Simulation summary

OsNi₂₄Si₇ (Pm-3m) by GGA-PBEsol => enthalpy of formation -0.42 eV atom⁻¹
Y3O4F (C2/m) by r²SCAN => compression modulus 136 GPa
Ti₂Ge₂SbTe (P4/nmm) by r²SCAN => volume per atom 20.2 Å^3/atom
Cu₄Ru₂Ba₂P₅ (I4mm) by r²SCAN => enthalpy of formation -0.66 eV atom⁻¹
OsHf₁₆Zn₁₅O₄₈ (R3) by HSE => calculated VBM–CBM gap 3.02 eV
Zr₇UB₁₆ (P6/mmm) by r²SCAN => modulus of rigidity 209 GPa, Young's modulus 482 GPa
Zr₇Cu₂O₁₆ (Fddd) by r²SCAN => maximum atomic magnetic moment μ_max 0.63 μB, saturation magnetic polarisation Js 0.00 T, energetic preference for ferromagnetism over the lowest-lying alternative ordering -2 meV per magnetic atom
Hg₂GeTe₂Se₂ (C2), (100) facet by r²SCAN+rVV10 => surface energy γ 0.39 J/m²
NiSr₂O₄ (Pnma) by r²SCAN => volume per atom 14.6 Å^3/atom
Ca2HfZrO6 (P21/c) by r²SCAN => total magnetic moment per atom 0.00 μB per atom
Ag₃BiRu₂S₆O₂₄ (P-1) by r²SCAN => enthalpy of formation -1.20 eV atom⁻¹
Nb₂SnPbS₄ (P3m1) by r²SCAN => ρ_calc 6.08 g/cm3, energy relative to competing phases 102 meV per atom, atomization energy per atom 4.78 eV atom⁻¹, DOS(EF) 0.48 per eV per atom
Ba₂KPCl₂ (P-3m1) by HSE => calculated minimum direct energy gap 2.11 eV, calculated band-gap energy (incl. SOC) 2.10 eV
AlGa₂V (I-4m2), (110) facet by r²SCAN+rVV10 => work function φ 4.08 eV
ordered GeTe₀.₂₅Se₀.₇₅ (R-3m) by r²SCAN+rVV10 => total magnetic moment per atom 0.00 μB per atom
V₁₇TmB₃₆ (P6/mmm), (10-11) facet by r²SCAN => surface energy γ 2.46 J/m²
Mg3Te2Se (Cc) by r²SCAN+rVV10 => volume per atom 30.7 Å^3/atom
GaMoGe (P6₁22) by r²SCAN => enthalpy of formation -0.13 eV atom⁻¹
chalcopyrite silver indium ditelluride, (110) facet by r²SCAN+rVV10 => VBM depth below vacuum 5.38 eV
FeCo₂N₃ (Imm2) by r²SCAN => ρ_calc 6.33 g/cm3, energy relative to competing phases 128 meV per atom, atomization energy per atom 4.70 eV atom⁻¹, DOS(EF) 0.43 per eV per atom
Sc₁₅GdO₂₄ (R-3) by r²SCAN => modulus of rigidity 84 GPa, Young's modulus 217 GPa
La3O (I4/mmm) by r²SCAN => ρ_calc 6.34 g/cm3, energy relative to competing phases 42 meV per atom, atomization energy per atom 5.15 eV atom⁻¹, DOS(EF) 0.53 per eV per atom
PdTe₃ (P-3m1), (0001) facet by r²SCAN+rVV10 => work function φ 4.87 eV
BaBAsO₅ (P3₁21) by a calculation of effective masses (r²SCAN on HSE06's structure, without spin-orbit coupling) => average hole effective mass 2.01 m_0, hole effective mass in the lightest direction 0.70 m_0, effective hole mass mh* along the direction of largest mass 37.52 m_0, hole DOS mass 4.61 m_0, energy separation between the highest and second-highest valence bands at the VBM k-point 0.58 eV, minimum energy spacing between the highest and second-highest valence bands near the band edge 0.51 eV
YGaS2 (R-3m) by r²SCAN+rVV10 => total magnetic moment per atom 0.00 μB per atom
B2S3 (Cm), (010) surface by r²SCAN+rVV10 => surface energy γ 0.77 J/m²
LiTi13Al26 (Pmmm), (001) surface by r²SCAN => surface energy γ 1.16 J/m²
Ca₃GeSe₂S₂ (Cm) by r²SCAN+rVV10 => total magnetic moment per atom 0.00 μB per atom
CrH₃F₆ (R-3) by r²SCAN+U+rVV10 => modulus of rigidity 8 GPa, Young's modulus 20 GPa
WZnN₂ (P6₃/mmc), elements: metals by r²SCAN => minimum anti-site pair energy 5.80 eV
Pd₃Sc₄Si (Im-3m) by r²SCAN => ρ_calc 6.11 g/cm3, energy relative to competing phases 53 meV per atom, atomization energy per atom 4.99 eV atom⁻¹, DOS(EF) 0.57 per eV per atom
Bi12AuGa11O48 (C2/m) by HSE (remark: the magnetic order is undecided) => maximum atomic magnetic moment μ_max 0.37 μB, saturation magnetic polarisation Js 0.01 T